Formula  Symmetry  Case  Theory  Remark  Result
tetragonal LaY2Pd9  No. 123  N(i)^0 defect, 24-atom supercell  DFT-r2SCAN  -  max. displacement of host atoms 0.132 angstrom
tetragonal Ca2RhN2  No. 139  (001) slab, 12.2 Å thin film  DFT (LDA)  -  density of electronic states g(E) within roughly 0.2 eV on either side of the Fermi level 0.750 states/eV per atom
CoNi2Sn4  R-3m  Al substituting for Ni, 12.5% Al  DFT-r2SCAN  -  density of electronic states g(E) within roughly 0.4 eV on either side of the Fermi level 0.501 states/eV per atom
orthorhombic Ca3Zn  No. 62  (010) slab, 5.0 Å thin film  r2SCAN+rVV10  -  density of electronic states g(E) within roughly 0.2 eV on either side of the Fermi level 1.002 states/eV per atom
orthorhombic Sr7Pd2Ag2  No. 44  V(Ag)^0 defect (7-fold site), 33-atom supercell  DFT-HSE06  -  density of electronic states g(E) within roughly 0.4 eV on either side of the Fermi level 0.527 states/eV per atom
Pd7Ag5  Pmm2  Pt substituting for Pd (site 1 of 5), 1 in 21  r2SCAN+SOC  -  density of electronic states g(E) within roughly 0.4 eV on either side of the Fermi level 0.754 states/eV per atom
trigonal ordered PbSn2S1.5Se1.5  No. 164  (10-10) slab, 7.2 Å thin film  HSE12  -  theoretical Eg (direct) 1.100 eV
monoclinic PtSbAs  No. 14  (001) slab, 12.5 Å thin film  DFT-PBEsol  -  γ_surf 0.9 J m-2
hexagonal Ca5Mg  No. 187  (11-20) slab, 5.7 Å thin film  AM05  -  density of electronic states g(E) within roughly 0.2 eV on either side of the Fermi level 1.040 states/eV per atom
monoclinic MgCd3Zn2Te5Se  No. 8  -  DFT-HSE06  -  mean atomic volume 32 A^3/atom
orthorhombic Al7P6As  No. 44  Mg(Al) defect (site 1 of 4), 1-in-14 replacement  DFT-HSE06  doubtful  theoretical largest spacing between adjacent energy levels near the Fermi level 1.716 eV; cell spin magnetic moment 0.000 μB; largest on-site spin moment 0.000 μB
monoclinic PtNi2  No. 12  (100) slab, 7.7 Å thin film  DFT-HSE06  -  theoretical Eg 0.0 eV
rhombohedral CaNi4O8  No. 166  F(O) defect (site 1 of 2), 1-in-16 replacement  DFT-r2SCAN  -  cell spin magnetic moment 5 μB; largest on-site spin moment 1.666 μB
monoclinic Ba2MgB2S6  No. 12  (100) slab, 14.9 Å thin film  DFT-HSE06  -  theoretical Eg 2.6 eV
monoclinic La4PdPt3Si4  No. 5  -  DFT-PBEsol  -  mean atomic volume 22 A^3/atom
orthorhombic Ga6P2As3Sb  No. 25  Sb(P)^0 defect, 24-atom supercell  r2SCAN+SOC  -  theoretical largest spacing between adjacent energy levels near the Fermi level 0.689 eV; theoretical E_LUMO − E_HOMO 0.689 eV